Si(100)-(2×1):F with one F on each dimer atom, etch step (*Si)SiF3 + HF(g) → *SiH + SiF4(g) (HF breaking the last Si-Si back bond; once the site has reacted with 2 F2; Ge in place of one of the site's Si neighbours), A = 1.18 nm² per surface cell
functional: transition-state theory on HSE06-D3(BJ)//r²SCAN+rVV10
remark: r2SCAN+rVV10 missed its lab check on barriers
log10 of the rate of crossing the barrier in s⁻¹ (from the gas at 1 Torr, per free site, 25 °C): -19.2
log10 of the rate of crossing the barrier in s⁻¹ (from the gas at 1 Torr, per free site, 250 °C): -10.1
log10 of the rate of crossing the barrier in s⁻¹ (from the gas at 1 Torr, per free site, 600 °C): -5.1
log10 of the rate constant of crossing the barrier in s⁻¹ (from the adsorbed state, 25 °C): -12.5
log10 of the rate constant of crossing the barrier in s⁻¹ (from the adsorbed state, 250 °C): -2.4

gaseous TiCl4(OMe2)⁻, doublet, anion of: tetrachloro(dimethyl ether)titanium
functional: ωB97X-D3(BJ)
shortest Ti-Cl distance (center to ligand): 2.310 Å
longest Ti-Cl distance (center to ligand): 2.326 Å
Ti-O distance: 2.321 Å
smallest Cl-Ti-Cl angle: 95 degrees
largest Cl-Ti-Cl angle: 122 degrees
smallest Cl-Ti-O angle: 81 degrees

interstitial H at the Σ5 (310)[001] symmetric tilt grain boundary in CsCl-type IrAl, one solute atom per 0.85 nm²
functional: RPBE
remark: not checked against measurements
Rice-Wang change in the work of separation per solute atom (negative if embrittling) (solute at its most stable site on either fracture surface): -0.83 eV

S-atom loss on electron ionization of gaseous MoOS (products: MoO⁺ + S + 2 e⁻)
functional: ωB97M-V//ωB97X-D3(BJ)
remark: not checked against measurements; a ground state's spin is unsure
thermochemical threshold energy at 0 K: 12.18 eV

clean Co(0001) surface, reaction C6H6N* + H2O → aniline + OH* at a full inhibitor layer of aniline (bound by aniline → C6H6N* + ½ H2; 2.0 per nm²), slab cell with a surface area of 1.47 nm²
functional: r²SCAN+rVV10
remark: this method missed its lab check on layers' densities and losses; the reference surface isn't in its lowest form
reaction energy (from the separated reactants to the adsorbed products): -0.90 eV
reaction energy (from the separated reactants to the separated products): 0.38 eV
desorption energy of the gaseous product: 1.27 eV

CCHCCHCO/Ni(111)
functional: rev-vdW-DF2
net Bader charge on the adsorbate: -1.18 e
work function change on adsorption (one adsorbate per 0.85 nm²): -0.35 eV
highest harmonic wavenumber of the adsorbate: 2998 cm-1

amorphous Si3N4 with 4.3 NH2 and 4.3 NH per 100 Å² of surface, (cyclopentadienyl)tris(dimethylamido)hafnium adsorbed on a full inhibitor layer of butylamine (bound by BuNH2 → C4H11N*; 1.7 per nm²), slab cell with a surface area of 1.16 nm²
functional: r²SCAN+rVV10
remark: not checked against measurements; one patch of a glass that a learned potential made; the slab has a lower form
molecular adsorption energy (negative if bound): -1.06 eV

gas-phase dissociation InCl2(StBu) → InCl(StBu) + Cl
functional: ωB97M-V//ωB97X-D3(BJ)
remark: not checked against measurements
bond dissociation energy at 0 K: 3.85 eV

a Ga dangling bond (backed by two As and one O) near the interface of Al2O3 on cation-terminated In0.5Ga0.5As(001), 0.5 Å into the In0.5Ga0.5As from interface 2, the lower cation-terminated (001) face of In0.5Ga0.5As against Al2O3, total charge 0, reaction: Ga-H → H in one of that atom's back bonds
functional: HSE06 + transition-state theory with a kT/h prefactor
remark: one path at one site in one model; the bonds that change differ from those named; not checked against measurements
log10 of the zero-point-corrected forward rate per second (at 125 °C): -5.1
log10 of the zero-point-corrected forward rate per second (at 400 °C): 2.5
log10 of the zero-point-corrected reverse rate per second (at 125 °C): 3.7
log10 of the zero-point-corrected reverse rate per second (at 400 °C): 7.7

polar orthorhombic (Pca21) ZrO2 with La on 6.25% of the cation sites and compensating vacancies on 1.56% of the O sites, (001) film, in-plane biaxial strain +1%, a single quasi-random Zr30La2O63 configuration
functional: r²SCAN+rVV10
mean Bader charge of La: 2.14 e
mean Bader charge of Zr: 2.68 e
mean Bader charge of O: -1.35 e

bixbyite In2O3, P substitutional on O (PO), spin-polarized, total moment 1 μB at charge state +4 and 0 μB at charge state +3
functional: r2SCAN
remark: it has rearranged away from the named sites; one charge is never the lowest (negative U); such barriers missed their lab check, and real ones can be far lower
Marcus capture barrier (electron capture at charge +4): 0.02 eV

splitting of adsorbed Al(CH3)2Cl into adsorbed Al(CH3)2 and one chlorine adatom on the Al-terminated (001) face of theta-phase CuAl2 precovered with nitrogen at an areal density of 10.9 atoms/nm², lateral cell area: 1.46 nm²
functional: r²SCAN+rVV10//rev-vdW-DF2
remark: the same calculation in rev-vdW-DF2 missed its lab check on clean surfaces' barriers; the surface itself rearranges; may include a further rebuilding of the surface; it binds differently on the clean surface
energy of the transition state less that on the clean surface, both relative to the gas: -0.54 eV

surface reaction Al(CH3CH(CH2)CH3)Cl(ads) → Al(CH3CH(CH2)CH3)(ads) + Cl(ads) on Al3Ta(110) with Al termination
functional: harmonic transition-state theory on r²SCAN+rVV10//rev-vdW-DF2
remark: the same calculation in rev-vdW-DF2 missed its lab check on barriers; no saddle was found on the path
log10 of the forward rate constant in s⁻¹ (200 °C): 7.7
log10 of the forward rate constant in s⁻¹ (300 °C): 8.7
log10 of the forward rate constant in s⁻¹ (400 °C): 9.5

splitting of chemisorbed SiHF3 into adsorbed SiHF2 and a fluorine adatom on Si-terminated NbSi2(10-12)
functional: r²SCAN+rVV10//rev-vdW-DF2
remark: not checked against measurements
reaction energy (each species adsorbed separately): -0.32 eV

bare Ir(111), Cl atom (in ClSi; bonded to Si) of reacted SiH3Cl (split into ClSi (on Ir) and 3 × H (on Ir)), coverage 0.98 per nm²
functional: r²SCAN ΔSCF on r²SCAN+rVV10 geometries
remark: not checked against measurements; other products may be lower
core-level Cl 2p3/2 binding-energy shift (relative to Cl bonded to Si in gaseous SiH3Cl, after adding the adsorbate-free surface's work function): -1.10 eV
initial-state part of the Cl 2p3/2 shift (relative to Cl bonded to Si in gaseous SiH3Cl, after adding the adsorbate-free surface's work function): 1.40 eV
final-state (screening) part of the Cl 2p3/2 shift (relative to Cl bonded to Si in gaseous SiH3Cl, after adding the adsorbate-free surface's work function): -2.50 eV

B1 MgO, Gd substitutional on Mg (GdMg), charge state +1
functional: HSE06
distance from Gd to O (the 6 nearest O): 2.20 Å
stretching force constant between Gd and O (the 6 nearest O): 7.0 eV/Å²

Ru(CH3)* + O* → Ru(CH2)* + OH* step on the (0001) surface of Ru
functional: r²SCAN+rVV10//rev-vdW-DF2
remark: this method puts whole depositions too far uphill
reaction energy (each species adsorbed separately): 0.65 eV

beryllium-doped HfO2, monoclinic P21/c polymorph, 3.12% cation-site substitution, 1.56% of O sites vacant as compensation, +2% biaxial strain relative to the polar phase's (111) plane, lowest-energy orientation for this phase, one Hf31BeO63 SQS cell
functional: PBEsol
remark: not checked against measurements
mean static permittivity (at fixed strain): 19.3
static permittivity normal to the film (at fixed strain, with its long axis at about 55° to the film's normal, its twofold axis at about 55° to the film's normal and the normal within its obtuse angle): 19.5
mean optical permittivity: 5.03
lowest principal static permittivity (at fixed strain): 16.9
middle principal static permittivity (at fixed strain): 20.0
highest principal static permittivity (at fixed strain): 21.0

tetragonal (P42/nmc) ZrO2 with S on 6.25% of the anion sites, σ = 0, Zr32O60S4 supercell
functional: r²SCAN+rVV10
remark: this method missed its lab check; the tetragonal cell is distorted, and is tetragonal only on average
mean static permittivity (at fixed strain): 33.2
lowest principal static permittivity (at fixed strain): 20.9
middle principal static permittivity (at fixed strain): 37.4
highest principal static permittivity (at fixed strain): 41.4

monolayer H-MoTe2 on a polar monolayer of α-In2Se3-type Ga2S3, 1×1 on 1×1 cells, the polar layer strained to fit, the polar layer's dipole away from H-MoTe2, which lies on its sixfold side
functional: r²SCAN+rVV10
remark: not checked against measurements
interlayer binding energy: 19.95 meV/Å²
interlayer spacing between the facing atomic planes: 3.310 Å
electrostatic potential step (vacuum above minus below): -1.494 V
electron transfer from the polar layer to H-MoTe2: -5.09 ×10¹² cm⁻²

WF6 adsorbed on bare RuAl(110), coverage 1.00 per nm², intact
functional: r²SCAN+rVV10
remark: partly dissociated, with a bond stretched by over 18%; at best metastable, as a reacted form is lower in r2SCAN+rVV10
deformation energy of the surface: 0.93 eV
deformation energy of the adsorbate: 6.55 eV
interaction energy of the deformed adsorbate and surface: -9.40 eV
nonlocal dispersion term of the adsorption energy: -0.57 eV

tetragonal CdPt in P4/mmm, tetragonal, (110) surface orientation, [001] transport direction, no grain boundaries, purely diffuse surface scattering
functional: r²SCAN + a Boltzmann size-effect model
remark: not checked against measurements; its bulk resistivity comes from a calculation that missed its lab check
square-wire resistivity at 295 K (5 nm wide): 21.7 μΩ cm
square-wire resistivity at 295 K (10 nm wide): 12.1 μΩ cm
square-wire resistivity at 295 K (20 nm wide): 7.31 μΩ cm

non-crystalline In–Ga–Zn oxide with [In]:[Ga]:[Zn] = 1:1:2, In atom (with a share of the trapped electrons; neighbours O at 2.11, 2.23, 2.24, 2.32 and 2.32 Å; nearest metal In at 2.86 Å; 3.62 Å from the defect) at an O vacancy holding one H (charge -1; as H on metal; the missing O was bonded to 1 In and 2 Zn; nearest metals Zn at 1.9 Å, Zn at 2.3 Å, Zn at 2.9 Å, In at 2.9 Å and Zn at 3.3 Å)
functional: LAK on r²SCAN geometries
remark: such values missed their lab check, which had only other elements; a learned potential made the glass; it may ionize in a larger cell; metals trap two of the electrons, and in HSE06 such forms are almost never as stable as charge +1; includes a lasting rearrangement of the glass
quadrupole coupling C_Q of ¹¹⁵In: 142 MHz
field-gradient asymmetry η: 0.46

non-crystalline In–Ga–Zn oxide with [In]:[Ga]:[Zn] = 4:2:3, In atom (bonded to 6 O; 3.81 Å from the defect) at interstitial H (charge -1; as H on metal; nearest metals In at 1.8 Å, In at 2.0 Å, Ga at 2.1 Å, In at 2.6 Å and In at 3.5 Å)
functional: LAK on r²SCAN geometries
remark: such values missed their lab check, which had only other elements; a learned potential made the glass; usually not the lowest form at this charge
quadrupole coupling C_Q of ¹¹⁵In: 95 MHz

InGaZnO4 in the amorphous phase, Ga atom (with a share of the trapped electrons; neighbours O at 1.84, 1.90 and 1.99 Å; nearest metal Zn at 2.51 Å; 1.69 Å from the defect) at an O vacancy (charge 0; the missing O was bonded to 1 In, 1 Ga and 2 Zn; nearest metals Ga at 1.7 Å, Zn at 1.8 Å, Zn at 2.3 Å, In at 2.4 Å and Zn at 3.2 Å)
functional: r2SCAN
remark: not checked against measurements; a learned potential made the glass; with the core hole its sign may differ
initial-state Ga 1s binding-energy shift (relative to its element's mean in the defect-free film): -0.28 eV
initial-state Ga 1s binding-energy shift (relative to the same atom without the defect): -0.17 eV

1-dimethylamino-2-propanol adsorbed on α-cristobalite SiO2(101) with 4.9 single silanols per nm², coverage 0.61 per nm², intact
functional: r²SCAN+rVV10
net Bader charge on the adsorbate: 0.13 e
vacuum level shift on adsorption: -0.68 eV

glassy HfOF2, ligand transfer F* + SiCl4 → Cl* + SiFCl3, which hands Cl to a top Hf atom (originally bonded to 6 F), A = 1.39 nm² per surface cell
functional: rev-vdW-DF2//r²SCAN+rVV10
remark: r2SCAN+rVV10 missed its lab check on barriers; a higher saddle may lie on the way; one site of one small amorphous model
activation barrier (from the adsorbed state): 0.93 eV
transition-state energy (relative to the separated reactants): 0.51 eV
reverse barrier (from the adsorbed products): 0.94 eV
overall barrier (largest rise from any state to a later one, desorption included): 0.93 eV

atomic H adsorbed on bare NiAl(110), coverage 1.08 per nm²
functional: r²SCAN+rVV10
deformation energy of the surface: 0.07 eV
interaction energy of the deformed adsorbate and surface: -2.84 eV
nonlocal dispersion term of the adsorption energy: -0.03 eV
zero-point energy change on adsorption: 0.16 eV
highest harmonic wavenumber of the adsorbate: 1116 cm-1

adsorbate layer of NH on Mo5Si3(110) with Si termination, lateral cell area: 1.01 nm²
functional: rev-vdW-DF2
remark: not checked against measurements
mean formation energy per adsorbate (1.0 per nm², against NH3(g) and H2(g)): -0.91 eV
mean formation energy per adsorbate (4.0 per nm², against NH3(g) and H2(g)): -0.73 eV
mean formation energy per adsorbate (6.0 per nm², against NH3(g) and H2(g)): -0.64 eV
mean formation energy per adsorbate (8.0 per nm², against NH3(g) and H2(g)): -0.60 eV
mean formation energy per adsorbate (9.9 per nm², against NH3(g) and H2(g)): -0.51 eV

o-HfO2 in Pca21, orthorhombic, W substitutional on Hf (WHf)
functional: DD-RSH-CAM
distance from the W atom to its nearest neighbour, O (charge +2): 1.81 Å
displacement of the W atom from the lattice site (charge +2): 0.03 Å
distance from the W atom to its nearest neighbour, O (charge +1): 1.93 Å
displacement of the W atom from the lattice site (charge +1): 0.03 Å
distance from the W atom to its nearest neighbour, O (charge 0): 2.03 Å
displacement of the W atom from the lattice site (charge 0): 0.05 Å

monoclinic As2Se3 in P21/c, Ge on Se's site, on the 4e site with 2 As neighbours at a mean 2.43 Å
functional: DD-RSH-CAM
transition level above valence band (+2/0): 0.60 eV
transition level below conduction band (+2/0): 1.59 eV

adsorbed NO on the N/Ti-terminated (100) surface of TiN, lateral cell area: 1.07 nm²
functional: rev-vdW-DF2
remark: a forced packing, past saturation
work function (17.7 per nm²): 6.21 eV
mean Bader charge per adsorbate (17.7 per nm²): -0.36 e